Computed values

[DFT-PBE] tetragonal BaMnPBi [I4/mmm]: compression modulus = 44 GPa
[PBE0] In2AlSb3 [P3m1], -1% uniaxial strain along [11-20]: theoretical Eg (direct) = 1.725 eV